Computed values

Within r2SCAN on HSE06 geometries, H<sub>i</sub> in alpha-quartz SiO<sub>2</sub> in #154 (charge state 0, total spin 1/2, approximate point group C2) (remark: this charge is never the stable one) is found to have a N↑ − N↓ summed over all H atoms of 0.82 electrons, a N↑ − N↓ summed over all O atoms of 0.18 electrons and a N↑ − N↓ summed over all Si atoms of 0.00 electrons.